DFT results

r²SCAN run on CsBa2GeO4F (No. 140) finished: E_form = -2.72 eV per atom
r²SCAN run on CuBeAlO3 (P3m1) finished: E_form = -2.51 eV per atom